Simulation summary

crystal; space group; system; method; compression modulus [GPa]; experiment
Sn2PdSr; Cmcm; -; PET-OMat-S (machine-learned potential); 52; -
InAlTe2; Cm; -; MACE-MPA-0 (machine-learned potential); 16; -
AgNi7; Fm-3m; -; GGA-PBEsol; 208; -
SnZr3HfO10; R3m; -; SevenNet-0 (machine-learned potential); 223; -
C20F18N4; P-1; -; PET-MAD-S 1.6+D3(BJ) (machine-learned potential); 9; -
Pt5La2Si2; P4/mmm; -; r²SCAN; 138; -
In2GaBAs4; I-42m; -; r²SCAN; 73; -
AlScO3; R-3; -; GGA-PBEsol; 165; AlScO3 (GdFeO3-type perovskite, Pnma): bulk modulus 218 GPa (isothermal, from high-pressure compression)
Ga4Pd3AuSr2; P-4m2; -; PET-OMat-S (machine-learned potential); 73; -
SnAl4Sb2Se; I-42m; in the Ga4SnSb2Se lattice; MACE-MPA-0 (machine-learned potential); 50; -
AlIn2N2P; Imm2; -; SevenNet-l3i5 (machine-learned potential); 101; -
Cu4AuHf; F-43m; -; PET-MAD-S 1.6 (machine-learned potential); 149; -